{"compound": "La2ScAgO", "space_group": "#123", "method": "r2SCAN", "Sc NQCC (absolute value) [MHz]": 52.1, "position of the highest-frequency peak in the scandium NQR spectrum [MHz]": 11.2, "main component Vzz of the EFG tensor at Ag [×10²¹ V/m²]": 6.42, "Ag-site field-gradient asymmetry parameter": 0.00, "main component Vzz of the EFG tensor at O [×10²¹ V/m²]": -2.57, "O-site field-gradient asymmetry parameter": 0.00}
{"compound": "MgMnSe2", "space_group": "#160", "method": "r2SCAN+rVV10", "Mn NQCC (absolute value) [MHz]": 2.20, "position of the highest-frequency peak in the manganese NQR spectrum [MHz]": 0.641}
{"compound": "(NS2)(AsF6)", "space_group": "#12", "method": "r2SCAN+rVV10", "N NQCC (absolute value) [MHz]": 0.314, "position of the highest-frequency peak in the nitrogen NQR spectrum [MHz]": 0.269, "main component Vzz of the EFG tensor at S [×10²¹ V/m²]": 15.4, "S-site field-gradient asymmetry parameter": 0.01, "S NQCC (absolute value) [MHz]": 25.8, "position of the highest-frequency peak in the sulfur NQR spectrum [MHz]": 12.9}
{"compound": "Mg2Zn2In", "space_group": "#65", "method": "r2SCAN", "Zn NQCC (absolute value) [MHz]": 15.1, "position of the highest-frequency peak in the zinc NQR spectrum [MHz]": 4.31, "main component Vzz of the EFG tensor at In [×10²¹ V/m²]": 7.04, "In-site field-gradient asymmetry parameter": 0.82, "In NQCC (absolute value) [MHz]": 131, "position of the highest-frequency peak in the indium NQR spectrum [MHz]": 20.7}
{"compound": "double perovskite Ca2CoWO6", "method": "r2SCAN+U", "Co NQCC (absolute value) [MHz]": 102, "position of the highest-frequency peak in the cobalt NQR spectrum [MHz]": 21.6, "main component Vzz of the EFG tensor at W [×10²¹ V/m²]": -3.54, "W-site field-gradient asymmetry parameter": 0.68}
{"compound": "ScMg2Pd2Zn", "space_group": "Pmc21", "method": "r2SCAN", "Zn NQCC (absolute value) [MHz]": 8.04, "position of the highest-frequency peak in the zinc NQR spectrum [MHz]": 2.15}
{"compound": "Ti2Ta4V", "space_group": "#2", "method": "r2SCAN", "V NQCC (absolute value) [MHz]": 2.03, "position of the highest-frequency peak in the vanadium NQR spectrum [MHz]": 0.418}
{"compound": "Ba2VO(PO4)2", "space_group": "#15", "method": "r2SCAN+U", "V NQCC (absolute value) [MHz]": 9.34, "position of the highest-frequency peak in the vanadium NQR spectrum [MHz]": 1.98, "main component Vzz of the EFG tensor at P [×10²¹ V/m²]": -2.11, "P-site field-gradient asymmetry parameter": 0.90}
{"compound": "C6H2Cl4InN2S4", "space_group": "#63", "method": "r2SCAN+rVV10", "N NQCC (absolute value) [MHz]": 3.18, "position of the highest-frequency peak in the nitrogen NQR spectrum [MHz]": 2.76, "main component Vzz of the EFG tensor at H [×10²¹ V/m²]": 2.72, "H-site field-gradient asymmetry parameter": 0.08, "H NQCC (absolute value) [MHz]": 0.188, "position of the highest-frequency peak in the hydrogen NQR spectrum [MHz]": 0.144}
{"compound": "CaHAsO4", "space_group": "#13", "method": "r2SCAN", "H NQCC (absolute value) [MHz]": 0.028, "position of the highest-frequency peak in the hydrogen NQR spectrum [MHz]": 0.028, "main component Vzz of the EFG tensor at As [×10²¹ V/m²]": -8.80, "As-site field-gradient asymmetry parameter": 0.44, "As NQCC (absolute value) [MHz]": 66.2, "position of the highest-frequency peak in the arsenic NQR spectrum [MHz]": 34.2}
{"compound": "C6H8Cl2N2Pd", "space_group": "#13", "method": "r2SCAN+rVV10", "Cl NQCC (absolute value) [MHz]": 31.4, "position of the highest-frequency peak in the chlorine NQR spectrum [MHz]": 15.9}
{"compound": "KSrNpCl6", "space_group": "#163", "method": "r2SCAN+U", "Sr NQCC (absolute value) [MHz]": 20.8, "position of the highest-frequency peak in the strontium NQR spectrum [MHz]": 3.46, "main component Vzz of the EFG tensor at Cl [×10²¹ V/m²]": -3.02, "Cl-site field-gradient asymmetry parameter": 0.73, "Cl NQCC (absolute value) [MHz]": 5.96, "position of the highest-frequency peak in the chlorine NQR spectrum [MHz]": 3.24}
{"compound": "Ca2Co5B4", "space_group": "#69", "method": "r2SCAN", "B NQCC (absolute value) [MHz]": 0.653, "position of the highest-frequency peak in the boron NQR spectrum [MHz]": 0.333}
{"compound": "C10H14ClNO3", "space_group": "#4", "method": "r2SCAN+rVV10", "Cl NQCC (absolute value) [MHz]": 7.09, "position of the highest-frequency peak in the chlorine NQR spectrum [MHz]": 3.90}
{"compound": "Ta2Mn3Sn", "space_group": "#194", "method": "r2SCAN", "Mn NQCC (absolute value) [MHz]": 20.5, "position of the highest-frequency peak in the manganese NQR spectrum [MHz]": 6.00, "main component Vzz of the EFG tensor at Sn [×10²¹ V/m²]": -6.91, "Sn-site field-gradient asymmetry parameter": 0.91}
{"compound": "Cu6GeNbS8", "space_group": "#186", "method": "r2SCAN", "Nb NQCC (absolute value) [MHz]": 3.48, "position of the highest-frequency peak in the niobium NQR spectrum [MHz]": 0.580}